DFT results

r2SCAN+rVV10 gives monoclinic PaCu₂Tl₃S₆ in C2/m a states at Fermi level with spin-orbit coupling of 0.06 per eV per atom.